{"compound": "V_O–F complex near the interface of Al₂O₃ with As-terminated In₀.₅Ga₀.₅As(001)", "system": "a-Al₂O₃ region, 1.8 Å from interface 1 (top face of As-terminated In₀.₅Ga₀.₅As(001) facing Al₂O₃)", "method": "HISS", "remark": "one site in one model; a metastable level in HSE06; the same calculation in HSE06 missed its lab check", "transition level above valence band of In0.5Ga0.5As (0/-1) [eV]": 0.52}